Computed values

The band of the O-H stretch of weakly hydrogen-bonded OH bonded to Si (one mode per cell) at the reacting site before the step O-Hf(C5H5)(NMe2)(OH)* + H2O → O-Hf(C5H5)(OH)2* + HNMe2 (earlier: HfCp(NMe2)3 binds at O-H and loses NMe2 as HNMe2, then H2O replaces the grafted group's NMe2 with OH, releasing HNMe2) on hydroxylated α-cristobalite SiO2(101) (single silanols, 4.9 OH/nm²) (1.6 nm² cell) was studied in r2SCAN+rVV10 (remark: not checked against measurements), where its IR intensity per cell from the dynamic dipole normal to the surface equals 99 km/mol.